First-principles data

Ga3InPAs2Sb (Pmm2) | PBEsol | polycrystalline longitudinal sound velocity 4.625 km s⁻¹ | vt (polycrystal) 2.640 km s⁻¹ | Debye characteristic temperature from elastic data 300.0 K
cubic perovskite cesium strontium fluoride | PET-MAD-S 1.6 (machine-learned potential) | polycrystalline longitudinal sound velocity 4.138 km s⁻¹ | vt (polycrystal) 2.267 km s⁻¹ | Debye characteristic temperature from elastic data 270.1 K
zinc-blende InSb (F-43m) | PBE (remark: doubtful: the k-mesh, or the interpolation on it, may be too coarse) | polycrystalline longitudinal sound velocity 3.252 km s⁻¹ | vt (polycrystal) 1.643 km s⁻¹ | Debye characteristic temperature from elastic data 164.8 K [lab value: longitudinal speed of sound = 3.59 km/s (293 K), transverse speed of sound = 1.91 km/s (293 K), Debye temperature = 208 K (zincblende, from elastic constants, referred to 0 K)]
InAlGa2As3Sb (Pmm2) | PET-OMAD-S (machine-learned potential) | polycrystalline longitudinal sound velocity 4.305 km s⁻¹ | vt (polycrystal) 2.371 km s⁻¹ | Debye characteristic temperature from elastic data 267.8 K
In6PNAs2Sb2 (P1) | MACE-MPA-0 (machine-learned potential) | polycrystalline longitudinal sound velocity 3.873 km s⁻¹ | vt (polycrystal) 1.976 km s⁻¹ | Debye characteristic temperature from elastic data 217.1 K
GaIn3N2As2 (Fmm2) | PET-OMat-S (machine-learned potential) | polycrystalline longitudinal sound velocity 4.510 km s⁻¹ | vt (polycrystal) 2.368 km s⁻¹ | Debye characteristic temperature from elastic data 286.8 K
CuNiSi (F-43m) | PET-OMat-S (machine-learned potential) | polycrystalline longitudinal sound velocity 5.125 km s⁻¹ | vt (polycrystal) 1.441 km s⁻¹ | Debye characteristic temperature from elastic data 206.2 K
In2B2As3P (Fmm2) | MACE-MPA-0 (machine-learned potential) (remark: doubtful: it relaxed to a cell whose proportions differ from the given one's by over 8%) | polycrystalline longitudinal sound velocity 4.276 km s⁻¹ | vt (polycrystal) 2.016 km s⁻¹ | Debye characteristic temperature from elastic data 248.2 K
Ca3CO (Pm-3m) | MACE-MPA-0 (machine-learned potential) | polycrystalline longitudinal sound velocity 5.941 km s⁻¹ | vt (polycrystal) 3.657 km s⁻¹ | Debye characteristic temperature from elastic data 447.8 K
Sn3Si5 (P-43m) | PET-MAD-S 1.6 (machine-learned potential) | polycrystalline longitudinal sound velocity 5.277 km s⁻¹ | vt (polycrystal) 2.992 km s⁻¹ | Debye characteristic temperature from elastic data 337.2 K
SnC3Si8 (Cm) | PET-OMAD-S (machine-learned potential) | polycrystalline longitudinal sound velocity 8.187 km s⁻¹ | vt (polycrystal) 4.781 km s⁻¹ | Debye characteristic temperature from elastic data 634.2 K
cubic calcium tin oxide | PBE | polycrystalline longitudinal sound velocity 7.100 km s⁻¹ | vt (polycrystal) 4.008 km s⁻¹ | Debye characteristic temperature from elastic data 558.1 K [lab value: CaSnO3 (orthorhombic, Pnma): longitudinal speed of sound = 6.97 km/s (polycrystal), transverse speed of sound = 4.02 km/s (polycrystal)]
GaAl3SbAs3 (R3m) | MACE-MPA-0+D3(BJ) (machine-learned potential) | polycrystalline longitudinal sound velocity 5.222 km s⁻¹ | vt (polycrystal) 2.699 km s⁻¹ | Debye characteristic temperature from elastic data 311.6 K
Al3InGa2P2Sb4 (C2) | PET-MAD-S 1.6 (machine-learned potential) | polycrystalline longitudinal sound velocity 4.666 km s⁻¹ | vt (polycrystal) 2.643 km s⁻¹ | Debye characteristic temperature from elastic data 292.1 K
SiTeS (I212121) | PBE | polycrystalline longitudinal sound velocity 3.215 km s⁻¹ | vt (polycrystal) 1.958 km s⁻¹ | Debye characteristic temperature from elastic data 208.6 K
RbCsBrI (I4/mmm) | PBE+D4 | polycrystalline longitudinal sound velocity 2.360 km s⁻¹ | vt (polycrystal) 1.309 km s⁻¹ | Debye characteristic temperature from elastic data 124.3 K